First-principles data

K2Fe(TeO4)2·2H2O (P-1) / r2SCAN+U / magnetic moment 0.0 μB per atom
monoclinic MoAs2S (C2/m) / DFT-r2SCAN / bulk modulus 69 GPa
orthorhombic vanadium oxyhydroxide (Pnma) / r2SCAN+U / site moments (V) 1.53 μB
tetragonal HfNbIr2 (P4/mmm) / DFT-r2SCAN / interband ε2 (3 eV) 24 / interband ε2 (5 eV) 14